Q: What does GGA-PBEsol give for MgZnY4Sc2N2 (space group #139)?
A: The ΔH_f is -0.86 eV atom⁻¹.

Q: What does vdW-DF3-opt2 give for CsRhSe2 (space group #166)?
A: The ΔH_f is -0.72 eV atom⁻¹.

Task: estimate the vdW-DF2 result for Ga5PAs2Sb2 (space group #44) (remark: doubtful: it includes the strain energy of another functional's geometry).
Answer: ΔH_f -0.18 eV atom⁻¹

Task: estimate the GGA-PBEsol result for LaPdMgGa2 (space group F222) (remark: doubtful: it relaxed to a cell whose proportions differ from the given one's by over 8%).
Answer: ΔH_f -0.61 eV atom⁻¹

Task: estimate the AM05 result for BaCaZn2In2 (space group #164).
Answer: ΔH_f -0.36 eV atom⁻¹

Q: What does vdW-DF2 give for ordered Mg0.75Zn0.25Ge2 (space group #166)?
A: The ΔH_f is 0.03 eV atom⁻¹.

Q: What does SOGGA11 give for Au3Zn (space group #123)?
A: The ΔH_f is -0.12 eV atom⁻¹.

Q: What does r²SCAN give for SrCaLa2Cu (space group #123)?
A: The ΔH_f is 0.08 eV atom⁻¹.

Q: What does AM05 give for Ca2ZnTe3 (space group #182)?
A: The ΔH_f is -1.06 eV atom⁻¹.

Q: What does HSE give for BaAgO2 (space group #123)?
A: The ΔH_f is -1.42 eV atom⁻¹.

Task: estimate the vdW-DF-cx result for La2NiAg (space group #123) (remark: doubtful: it includes the strain energy of another functional's geometry).
Answer: ΔH_f -0.12 eV atom⁻¹

Q: What does r²SCAN give for Ga4P3Bi (space group #160)?
A: The ΔH_f is -0.29 eV atom⁻¹.

Task: estimate the SCAN result for CsNaCdSnS4 (space group I-4).
Answer: ΔH_f -0.97 eV atom⁻¹

Task: estimate the GGA-PBEsol result for Ta2Nb3CN4 (space group #156).
Answer: ΔH_f -1.13 eV atom⁻¹

Task: estimate the optB88-vdW result for Rb2TaNbS6 (space group #44).
Answer: ΔH_f -1.29 eV atom⁻¹

Q: What does rev-vdW-DF2 give for In2MnCuF6 (space group #225) (remark: doubtful: it includes the strain energy of another functional's geometry)?
A: The ΔH_f is -1.95 eV atom⁻¹.